Computed values

r2SCAN meta-GGA run on 4H-SiC, Ga incorporated on the C sublattice (Ga(C)), 4H, C(h) site, charge state +2, 3 unpaired electrons finished: Ga off-centering distance d_off = 0.02 angstrom